DFT results

[LAK] Sr3AsBr3 (Pm-3m): me* = 0.42 m₀
[DFT (r2SCAN)] LiBiI4 (Imma): me* = 0.39 m₀